With PBEsol on r2SCAN+rVV10 geometries, we obtain for a tetragonal P4mm BaTiO3(001) ferroelectric capacitor with Cr(001) electrodes under short-circuit boundary conditions (17 cation planes thick, ending in BaO, bcc Cr strained to fit the film, abrupt single-domain model, polarity named as it started) (remark: the same calculation in HSE06 missed its lab check; the film lost most of its polarization as it relaxed; carriers spilled into the film in r2SCAN+rVV10, so barriers and fields reflect a pinned band edge, not the interface; rough, as the potential in the film isn't linear) a φ_Bn at the interface where P points from the electrode into the film of -0.48 eV, an electron Schottky barrier height with polarization pointing toward the interface of -0.49 eV, a hole SBH at the interface on the tail side of the polarization vector of 2.23 eV and an E_F − E_V at the interface that the polarisation points towards of 2.24 eV.
Calculations on non-defect Si–Si bond near the interface of Si(001) covered by SiO2 (0.2 Å into the amorphous SiO2 from interface 2, total charge 0, reaction: Si-Si + H2 → Si-H + H-Si) with hybrid DFT (HSE06) (remark: one path at one site in one model; a route with other bond changes is lower; not checked against measurements) yield a forward energy barrier of 2.46 eV and a back-reaction barrier, E_b,rev of 2.18 eV.
Calculations on the etch step (*Ge)SiCl3 → *GeCl + SiCl2(g) (SiCl2 leaving; once the site has reacted with 2 HCl) on Si0.5Ge0.5(100)-(2×1), with one Cl on each dimer atom (at the Si that starts bonded to Cl at 2.03, Cl at 2.03, Cl at 2.04 and Ge at 2.43 Å, whose 2.03 Å bond breaks, whose 2.43 Å bond breaks, 1.22 nm² cell) with r2SCAN+rVV10 (remark: not checked against measurements; includes the strain of a crowded layer; may include the relief of strain in an etched pit; one random arrangement of the alloy) yield a reaction energy (to the adsorbed products, before desorption) of 1.49 eV.
Calculations on the reaction MoI4(g) + 3/2 Si2H6(g) → MoSi2(s) + SiI4(g) + 9/2 H2(g) with rev-vdW-DF2 (remark: this method missed its lab check, putting depositions too far uphill) yield an electronic contribution to the reaction energy of -3.70 eV, a free energy change of the reaction at 200 °C, 1 bar of each gas of -5.00 eV, a free energy change of the reaction at 300 °C, 1 bar of each gas of -5.24 eV and a free energy change of the reaction at 400 °C, 1 bar of each gas of -5.48 eV.
With RPBE + dilute-defect thermodynamics, we obtain for LaSi2 (I41/amd) (0.2 at.% excess La) (remark: the same calculation in r2SCAN missed its lab check on diffusion in compounds; a lower path may exist) an E_a,eff for V_La-mediated diffusion along [001] at 300 °C (formation + migration) of 5.23 eV, a Q_2V,eff (∥ c, 300 °C), E_f,2V + E_m,2V of 3.88 eV, an apparent activation energy for diffusion parallel to c by the La interstitial mechanism at 300 °C, formation and migration energies combined of 6.42 eV and an apparent activation energy for diffusion parallel to c by the Si interstitial mechanism at 300 °C, formation and migration energies combined of 3.83 eV.
Calculations on the formation of [SiO2(C6H5O)(OH)]²⁻ from [SiO2(OH)2]²⁻ and C6H6O in aqueous solution with release of H2O (ligand, in any protonation state: phenolate) with PBE0-D3(BJ)/SMD//B3LYP-D4 with no outer waters (remark: not checked against measurements, and ωB97M-V/SMD's mean absolute error on binding constants is 8.1 log units) yield a log K_eq at 25 °C of -1.2.
Calculations on the gas-phase dissociative ionization e⁻ + CuCl(C2H4) → CuCl + C2H4⁺ + 2 e⁻ with PBE0-D3(BJ)//ωB97X-D3(BJ) (remark: not checked against measurements) yield a thermochemical threshold at 0 K of 11.91 eV.
With DFT (r2SCAN), we obtain for an In atom (neighbours O at 2.11, 2.16, 2.21, 2.24, 2.27 and 2.30 Å; nearest metal Zn at 3.17 Å; 4.74 Å from the defect) at an O vacancy holding one H (charge 0; as H on metal; the missing O was bonded to 3 In and 1 Zn; nearest metals In at 1.8 Å, Zn at 2.1 Å, In at 2.2 Å, In at 2.4 Å and Ga at 3.3 Å) in a-In–Ga–Zn–O with cation ratio In:Ga:Zn = 2:1:1 (remark: a learned potential made the glass; it may ionize in a larger cell; this form is never the stable one in HSE06) a s contribution to the local spin moment in the PAW sphere of 0.002 electrons, a p-projected spin density integrated over the atomic PAW sphere of -0.001 electrons and a local d spin magnetization in the PAW sphere of 0.000 electrons.
Calculations on surface-bound CH3N(CH3)CH2CHCH2 on aluminum-terminated θ-CuAl2(001) with RPBE//rev-vdW-DF2 (remark: the same calculation in rev-vdW-DF2 missed its lab check) yield an energy of adsorption (negative = exothermic) of -0.76 eV and an energy of formation from CH4(g), NH3(g) and H2(g) of 5.41 eV.
Calculations on free-standing InSe monolayer with Zn at the In site with hybrid DFT (HSE06) yield a highest stable charge state of 1 e and a smallest stable q (signed) of -1 e.
Calculations on an O atom (bonded to 1 In and 2 Ga; 3.59 Å from the defect) at an O vacancy (charge 0; the missing O was bonded to 3 In; nearest metals In at 1.6 Å, In at 2.0 Å, In at 2.2 Å, Ga at 3.0 Å and Zn at 3.2 Å) in a-In–Ga–Zn–O with cation ratio In:Ga:Zn = 4:2:3 with LAK on r2SCAN geometries (remark: such values missed their lab check; a learned potential made the glass) yield a NQCC C_Q for ¹⁷O of 4.99 MHz.
Calculations on CH3CCH adsorbed on the Cu (111) facet with rev-vdW-DF2 (remark: this method missed its lab check on binding energies) yield an adsorption Gibbs free energy ΔG_ads(T, p) at T = 200 °C and p = 10 Pa, harmonic approximation of -0.12 eV, an adsorption Gibbs free energy ΔG_ads(T, p) at T = 300 °C and p = 10 Pa, harmonic approximation of 0.13 eV and an adsorption Gibbs free energy ΔG_ads(T, p) at T = 400 °C and p = 10 Pa, harmonic approximation of 0.38 eV.
Calculations on the reaction [C2H3O2]H* + Ru(EtCp)2 → [C2H3O2]Ru(EtCp)* + EtCpH (Ru(EtCp)2 = bis(ethylcyclopentadienyl)ruthenium) at a full inhibitor layer of acetic acid (bound by AcOH + OH* → C2H3O2* + H2O; 3.9 per nm²), less one molecule per cell, on amorphous Ta2O5 with 4.7×10¹⁴ OH/cm² (supercell area of 1.27 nm²) with r2SCAN+rVV10 (remark: not checked against measurements; from a constrained structure, not a true saddle; one patch of a glass that a learned potential made; the slab has a lower form) yield an energy of the transition state with respect to the separated reactants of 0.97 eV and a barrier height measured from the adsorbed state of 2.39 eV.
Calculations on the gas-phase reaction SiI(CH3)3 → SiI(CH3)2 + CH3 with rev-vdW-DF2//PBE0-D3(BJ) (remark: not checked against measurements) yield a reaction enthalpy at 298 K of 360.8 kJ/mol.
With HISS, we obtain for incorporated water (one molecule, as H2O or two hydroxyls) in amorphous In-Ga-Zn-O with [In]:[Ga]:[Zn] = 3:2:1 (mean over sites beside voids, Fermi level at the conduction band minimum, against water vapour) (remark: a learned potential made the glass; not checked against measurements, and a related check on crystals missed; without dispersion) a formation energy (charge 0, as two hydroxyls) of -0.98 eV and a formation energy (charge 0, as a whole molecule) of -0.36 eV.
Calculations on a Ga atom (bonded to 4 O at 1.80 to 1.88 Å) in underdense amorphous InGaZnO4 of density 5.53 g/cm³ (pristine structure from quench run 6) with DFT (r2SCAN) (remark: such values missed their lab check; a learned potential made the glass) yield a nuclear quadrupole coupling constant C_Q of ⁷¹Ga of 13.5 MHz and an electric field gradient asymmetry parameter of 0.80.
With transition-state theory on RPBE with PBEsol's prefactor, we obtain for a Ru adatom on Rh(110) (remark: the same calculation in r2SCAN+rVV10 missed its lab check on barriers; functionals disagree on its spin; the prefactor is assumed, and may be tenfold off) an exchange frequency per pathway with a surface atom at 25 °C of 17 s⁻¹, an exchange frequency per pathway with a surface atom at 100 °C of 2600 s⁻¹, an exchange frequency per pathway with a surface atom at 250 °C of 810000 s⁻¹ and an exchange frequency per pathway with a surface atom at 400 °C of 1.9e+07 s⁻¹.
With DFT-LDA, we obtain for antipolar orthorhombic Pbca ZrO2 with a cadmium cation fraction of 3.12% and a compensating oxygen-vacancy concentration of 1.56% of O sites (relaxed lattice parameters and positions (zero stress), one Zr31CdO63 SQS, no configurational averaging) (remark: not checked against measurements) a minimum pseudocubic lattice parameter of 4.987 angstrom, a b_pc (a_pc ≤ b_pc ≤ c_pc) of 5.050 angstrom and a longest edge of the pseudocubic cell of 5.213 angstrom.
Calculations on niobium (Im-3m, No. 229) (fully relaxed (001)[100] shear deformation) with DFT (r2SCAN) yield an energy increase ΔE relative to the unsheared crystal at 1.4% shear strain of 0.1 meV/atom and an energy increase ΔE relative to the unsheared crystal at 3.5% shear strain of 0.7 meV/atom.
Calculations on Nb on Si's site in NbSi2 (P6222) with LAK + defect scattering theory (remark: not checked against measurements) yield an orientationally averaged specific residual resistivity (dilute limit) of 55.3 μΩ cm per at.%.
Calculations on the etch reaction HfF4(s) + 3 Hhfac(g) → HfF(hfac)3(g) + 3 HF(g) of HfF4 bulk (C2/c) with r2SCAN+rVV10 yield an overall reaction energy per atom removed of 2.12 eV.
Calculations on the gas-phase reaction CHI3 → CI3 + H with a collision-limit estimate on CCSD(T)//PBE0-D3(BJ) (remark: not checked against measurements) yield an upper-limit estimate of log10(k_∞ / s⁻¹) at T = 200 °C of -25.4, an upper-limit estimate of log10(k_∞ / s⁻¹) at T = 300 °C of -18.0 and an upper-limit estimate of log10(k_∞ / s⁻¹) at T = 400 °C of -12.8.
Calculations on atomic oxygen adsorbed on ruthenium (0001) with r2SCAN+rVV10//rev-vdW-DF2 (remark: the same calculation in rev-vdW-DF2 missed its lab check) yield a formation energy referenced to gas-phase H2O and H2 of -0.72 eV.
Calculations on perovskite SrTiO3 with 2 La for Sr and 2 Al for Ti in 8 formula units (one quasi-random cell, stress-free, space group Cm, pseudocubic axes a ≤ b ≤ c) with DFT (PBEsol) (remark: the same calculation in PBEsol on the r2SCAN+rVV10 structure missed its lab check) yield a clamped-ion permittivity ε_∞,a of 5.77, a high-frequency relative permittivity ε_∞ in the b direction of 5.73 and an optical-frequency dielectric constant for E ∥ c of 5.73.
Calculations on Ge-doped antipolar orthorhombic Pbca ZrO2 with 6.25% of the cation sites occupied by Ge (in-plane cell vectors of the polar phase's (111) plane scaled by -2% biaxial strain, own orientation of lowest energy, one special quasi-random Zr30Ge2O64 cell) with DFT (PBEsol) (remark: not checked against measurements) yield a minimum pseudocubic lattice parameter of 4.984 angstrom, a b_pc (a_pc ≤ b_pc ≤ c_pc) of 5.027 angstrom and a longest edge of the pseudocubic cell of 5.207 angstrom.
Calculations on the gas-phase ligand exchange Al(C2H5)3 + Si2H6 → AlH(C2H5)2 + CH3CH2SiH2SiH3 with transition-state theory with Eckart tunneling on PBE0-D3(BJ)//ωB97X-D3(BJ) (remark: not checked against measurements) yield a log10(k_∞/cm³ molecule⁻¹ s⁻¹) at 100 °C of -25.2, a log10(k_∞/cm³ molecule⁻¹ s⁻¹) at 200 °C of -23.1, a log10(k_∞/cm³ molecule⁻¹ s⁻¹) at 300 °C of -21.7 and a log10(k_∞/cm³ molecule⁻¹ s⁻¹) at 400 °C of -20.7.
Calculations on gadolinium-doped wurtzite AlN (33.3% of cation sites) ((0001) film biaxially strained by +1%, one Al32Gd16N48 SQS, P reversal in 48 f.u., lowest path found, path unconstrained) with HSE06 on r2SCAN+rVV10 geometries (remark: 4f levels left out) yield a calculated energy gap (at the transition state) of 3.35 eV.
Calculations on an isolated system of one neutral germanium atom and one neutral tantalum atom (lowest-energy state found, with respect to the isolated atoms) with scalar-relativistic PBE0 (remark: not checked against measurements) yield a pair potential V(r) at r = 0.35 Å of 8107.3 eV, a pair potential V(r) at r = 0.4 Å of 5480.9 eV, a pair potential V(r) at r = 0.45 Å of 3841.9 eV, a pair potential V(r) at r = 0.5 Å of 2761.9 eV, a pair potential V(r) at r = 0.6 Å of 1466.7 eV and a pair potential V(r) at r = 0.7 Å of 802.0 eV.
With LAK on r2SCAN geometries, we obtain for an O atom (neighbours Zn at 1.90 Å (which has 4 O), Zn at 1.92 Å (4 O), Zn at 1.92 Å (3 O), Zn at 2.08 Å (3 O); 2.48 Å from the defect) with the most spin in its sphere at an O vacancy holding two H (charge +1; as two H on metals; the missing O was bonded to 4 Zn; nearest metals Zn at 1.8 Å, Zn at 2.1 Å, Zn at 2.5 Å, Zn at 2.8 Å and Ga at 3.4 Å) in a-In–Ga–Zn–O with cation ratio In:Ga:Zn = 1:3:6 (remark: a learned potential made the glass; the structure isn't a minimum in HSE06; this form is never the stable one in HSE06) a s contribution to the local spin moment in the PAW sphere of 0.004 electrons and a p-projected spin density integrated over the atomic PAW sphere of 0.189 electrons.
With RPBE//rev-vdW-DF2, we obtain for O2 on the mixed aluminum/iridium-terminated IrAl (110) surface (remark: the same calculation in rev-vdW-DF2 missed its lab check; some starts fell apart, so it may be short-lived) an energy of adsorption (negative = exothermic) of -0.52 eV and a formation energy referenced to gas-phase H2O and H2 of 4.21 eV.
With DFT (r2SCAN), we obtain for an O atom (bonded to 1 Ga and 2 Zn; 2.71 Å from the defect) at an O vacancy holding one H (charge +1; as H on metal; the missing O was bonded to 1 In, 1 Ga and 2 Zn; nearest metals Zn at 1.9 Å, Ga at 1.9 Å, In at 2.2 Å, Zn at 2.4 Å and In at 3.4 Å) in amorphous In-Ga-Zn oxide (In:Ga:Zn = 1:1:2) (remark: such values missed their lab check; a learned potential made the glass) a NQCC C_Q for ¹⁷O of 3.75 MHz and an electric field gradient asymmetry parameter of 0.13.
Calculations on the gas-phase ion-pair formation e⁻ + SiF2(OMe) → SiF2⁻ + OCH3⁺ (rearranged) + e⁻ with ωB97M-V//ωB97X-D3(BJ) (remark: not checked against measurements) yield a thermochemical threshold at 0 K of 9.58 eV.